crystal & symmetry & method & result \\
\hline
triclinic C$_{14}$H$_{18}$Br$_{2}$N$_{2}$S$_{2}$ & P$\bar{1}$ & r²SCAN+rVV10 & energy above hull 215 meV/atom; cohesive energy 4.50 eV/atom; density 1.84 g/cm³ \\
orthorhombic calcium iridium nitride Ca$_{7}$IrN$_{6}$ & Ibam & r2SCAN meta-GGA & energy above hull 86 meV/atom; cohesive energy 4.40 eV/atom; density 4.12 g/cm³; formation energy with spin-orbit coupling -0.797 eV/atom \\
monoclinic NbVWMo$_{2}$ intermetallic & P2$_{1}$/m & r2SCAN meta-GGA & unscreened plasma energy of free electrons 6.61 eV; least unscreened plasma energy over polarisations 5.98 eV; lowest plasmon 10.91 eV; plasmonic quality −ε1/ε2 at 633 nm 0.09; sunlight absorbed by an opaque piece 33 %; daylight through a 10 nm film 16 % \\
La2RuPt3As4 & P-4m2 & r2SCAN meta-GGA & formation energy -0.96 eV per atom \\
tetragonal lanthanum silver selenide La$_{5}$AgSe$_{8}$ & I$\bar{4}$ & r²SCAN+rVV10 & nearest neighbours (Ag–Se) 2.95 Å; nearest neighbours (La–Se) 3.00 Å \\
cubic ScHfZnGa intermetallic & F$\bar{4}$3m & r2SCAN meta-GGA & volume 18.0 Å³ per atom \\
Rb2Se2 & P-62m & r²SCAN + spin-orbit coupling & r2SCAN gap with the coupling 1.10 eV \\
orthorhombic ordered Sn$_{0.5}$Ge$_{0.5}$P & Ima2 & HSE06 hybrid DFT & calculated band gap with spin-orbit coupling 0.00 eV \\
TiNb4Te8 & P63/mmc & r²SCAN+rVV10 & electrons per atom (filled shells, Te 5p) 4.2; band centre from the Fermi level (filled shells, Te 5p) -3.26 eV \\
MgPt2Au & P4/mmm & r2SCAN meta-GGA & formation energy -0.55 eV per atom \\
Li2AgPuBr8 & P-1 & r²SCAN+U & band centre from the valence band top (filled shells, Br 4p) -2.03 eV \\
orthorhombic Ni$_{14}$CuAl intermetallic & Amm2 & r2SCAN meta-GGA & site moments (Al) -0.03 μB \\
orthorhombic lanthanum platinum germanide LaPt$_{2}$Ge & Cmcm & r2SCAN meta-GGA & elastic constant (C44) 37.2 GPa; elastic constant (C55) 1.9 GPa; elastic constant (C66) 24.6 GPa \\
Rb2Pt3US6 & Fmmm, no. 69 & r2SCAN meta-GGA & shear modulus 12.3 GPa; Young's modulus 32.4 GPa; Poisson ratio 0.31; density 6.46 g/cm³; hydrostatic bulk modulus 23.6 GPa; universal anisotropy index 1.2 \\
CuSbF5 & C2/c & r²SCAN+U+rVV10 & nearest neighbours (Cu–F) 1.90 Å; nearest neighbours (Sb–F) 1.96 Å \\
orthorhombic CrCo$_{2}$Ir intermetallic & Ama2 & r2SCAN meta-GGA & site moments (Cr) -2.67 μB; site moments (Ir) 0.48 μB \\